DFT results

According to r2SCAN shifted to the HSE06 gap, Sr₂ZnO₃ (Immm, No. 71) has a refractive index at long wavelengths of 1.94, an electronic permittivity of 3.78, a refractive index at 589 nm of 2.00, a birefringence at long wavelengths of 0.087, a birefringence at 589 nm of 0.112 and an onset of direct absorption at 1 per μm of 3.55 eV.
According to r2SCAN shifted to the HSE06 gap, Rb₂LiVO₄ (Cmc2₁, No. 36) has a refractive index at long wavelengths of 1.74, an electronic permittivity of 3.03, a refractive index at 589 nm of 1.77, a birefringence at long wavelengths of 0.013, a birefringence at 589 nm of 0.014 and a Abbe number of 35.
At the r2SCAN shifted to the HSE06 gap level, Li₆NiH₈ (Fm3̄m, No. 225) shows a refractive index at long wavelengths of 2.09, an electronic permittivity of 4.37, a refractive index at 589 nm of 2.34, an onset of direct absorption at 1 per μm of 2.34 eV, a calculated onset above band gap of 0.64 eV and an onset of direct absorption at 10 per μm of 2.79 eV.
At the r2SCAN shifted to the HSE06 gap + SOC level, IrTe₆Br₃ (R3̄c, No. 167) shows a refractive index at long wavelengths of 3.36, an electronic permittivity of 11.3, a refractive index at 589 nm of 4.51, a birefringence at long wavelengths of 0.331, a birefringence at 589 nm of 0.678 and an onset of direct absorption at 1 per μm of 1.61 eV.